DFT results

Ac4Cu3IrO12 (C2/m) | r²SCAN | net magnetic moment μ 0.00 μ_B/atom
PbHfO3 (Cmcm) | r2SCAN+rVV10 | net magnetic moment μ 0.00 μ_B/atom